Simulation summary

PBEsol predicts that VZr2HfN4 [C2/m] has a formation energy of -1.74 eV per atom.
PBEsol predicts that LaKSi4 [Pmmm] has a formation energy of -0.24 eV per atom.
PET-OMAD-S (machine-learned potential) predicts that InGa3B2P6 [P-4m2] has a formation energy of -0.17 eV per atom.
PBE predicts that TiWO5 [I4mm] (remark: doubtful: it includes the strain energy of another functional's geometry) has a formation energy of -2.47 eV per atom.
RPBE gives anatase-type ZrO2 [I41/amd] (remark: doubtful: it includes the strain energy of another functional's geometry) a formation energy of -3.25 eV per atom. In experiments on ZrO2 (baddeleyite, P21/c), the formation enthalpy is -1100.6 kJ/mol (298 K).
PBE gives Rb3BiSbCl9 [P3m1] a formation energy of -1.45 eV per atom.
PET-OMat-S (machine-learned potential) predicts that Sr2LuIn [Fm-3m] has a formation energy of 0.00 eV per atom.
PBE gives ordered In0.6Ga0.4P0.4As0.6 [R3m] a formation energy of -0.25 eV per atom.
PBE predicts that HfRuSr2O6 [I4/m] has a formation energy of -2.61 eV per atom.
PBEsol gives NbZrN2 [P-3m1] a formation energy of -1.59 eV per atom.
LDA predicts that Sn2Ge5Pb [R3m] has a formation energy of 0.13 eV per atom.
PBE gives ordered Ga0.8Al0.2As [I-4m2] a formation energy of -0.37 eV per atom.
LAK predicts that WIrO5 [I4mm] (remark: doubtful: it includes the strain energy of another functional's geometry) has a formation energy of -1.37 eV per atom.
PBE+D3(BJ) gives PbSiP2 [P3m1] a formation energy of 0.08 eV per atom.
PBEsol gives ordered TaSi0.5Ge0.5 [Immm] (remark: doubtful: it includes the strain energy of another functional's geometry) a formation energy of -0.17 eV per atom.
PET-OMat-S (machine-learned potential) predicts that Zn3S2Se [P3m1] has a formation energy of -0.77 eV per atom.
LDA gives ordered NaCl0.8I0.2 [P4/mmm] (remark: doubtful: it includes the strain energy of another functional's geometry) a formation energy of -1.67 eV per atom.
PBE predicts that Ge7C [P-43m] (remark: doubtful: it includes the strain energy of another functional's geometry) has a formation energy of 0.32 eV per atom.
PBE+U predicts that V2NiPb2O8 [P21/m] has a formation energy of -1.96 eV per atom.
PET-MAD-S 1.6 (machine-learned potential) predicts that PbSiGe2 [P3m1] has a formation energy of 0.22 eV per atom.
WC gives wurtz-stannite ZnCu2SiS4 (remark: doubtful: it includes the strain energy of another functional's geometry) a formation energy of -0.59 eV per atom.
PET-OMAD-S (machine-learned potential) gives ZnAgMg2 [Fm-3m] a formation energy of -0.16 eV per atom.
PBE gives Co4Mn4CN [P4/mmm] (remark: doubtful: it includes the strain energy of another functional's geometry) a formation energy of 0.02 eV per atom.
LDA predicts that Fe2In2CSe [P4mm] (remark: doubtful: it includes the strain energy of another functional's geometry) has a formation energy of 0.08 eV per atom.